Simulation summary

compound	space group	theory	remark	squared Drude plasma energy (along a) [eV²]	squared Drude plasma energy (along c) [eV²]
alpha-tungsten monoboride	I41/amd	r²SCAN + spin-orbit coupling	not checked against measurements	37.9	22.6